First-principles data

## dipolar dissociation (DD) channel e⁻ + SnCl₂I₂ → Cl⁻ + [SnClI₂]⁺ + e⁻ (gas phase)
r2SCAN-D4//ωB97X-D3(BJ) results
remark: not checked against measurements
thermochemical threshold energy at 0 K: 7.82 eV

## (Ru_WV_Se) pair in suspended monolayer 2H-WSe₂
r2SCAN+rVV10 results
most stable charge with Fermi level in mid gap: 0.00 e